{"formula": "BaPdPt2O6", "sg": "Cmmm, #65", "xc": "MACE-MPA-0 (machine-learned potential)", "remark": "without LO-TO splitting", "highest optical phonon frequency at Γ [cm-1]": 562}